{"compound": "Ga3Sc2Y3O12 garnet", "method": "r²SCAN", "mean atomic volume [Å³ per atom]": 12}
{"compound": "AlSn2TaO6", "space_group": "R3", "method": "HSE", "computed lowest direct bandgap [eV]": 4.04, "computed SOC-corrected band gap [eV]": 3.38, "theoretical density [g cm⁻³]": 5.19, "ΔE vs. competing phases [meV/atom]": 33}
{"compound": "triclinic MoO3·H2O", "method": "r2SCAN+rVV10", "mean atomic volume [Å³ per atom]": 11}
{"compound": "PdGeS3", "space_group": "Pmma", "method": "r2SCAN+rVV10", "average electron effective mass [m0]": 0.45}
{"compound": "PbClF", "space_group": "F-43m", "method": "r²SCAN", "ε∞": 3.74, "frequency of the lowest-lying optical mode [cm^-1]": 22, "highest phonon frequency at Γ with the non-analytical term correction [cm^-1]": 240}
{"compound": "Ni2Y3Ge3", "space_group": "Cmcm", "method": "r²SCAN", "magnetization M [Bohr magnetons per atom]": 0.0}
{"compound": "RuP4", "space_group": "C2/c", "method": "HSE", "computed lowest direct bandgap [eV]": 1.92, "expt.": "RuP4 (r, CdP4 type, P21/c): band gap = 0.38 eV (powder, 300 to 500 K, thermal gap, twice the resistivity activation energy, resistivity vs temperature)"}
{"compound": "α-LiAlO2", "space_group": "R-3m", "method": "an optimally tuned hybrid", "computed bandgap [eV]": 10.3}
{"compound": "Sn8Cu7CoCa8", "space_group": "P3m1", "method": "r²SCAN", "E_form [eV atom⁻¹]": -0.4}
{"compound": "half-Heusler ScPdBi", "space_group": "F-43m", "method": "r2SCAN+rVV10", "magnetization M [Bohr magnetons per atom]": 0.0}
{"compound": "HgPbBr4", "space_group": "C2/m", "method": "r²SCAN", "electron DOS mass [m0]": 0.59, "smallest principal value of the conduction-band effective mass tensor [m0]": 0.41, "m*e along the heaviest axis [m0]": 1.02, "energy separation to the next conduction band at the CBM [eV]": 1.75, "m*_DOS,h [m0]": 1.55, "hole effective mass in the lightest direction [m0]": 0.94}
{"compound": "RhOsNdB2", "space_group": "Fdd2", "method": "r²SCAN", "mean atomic volume [Å³ per atom]": 15}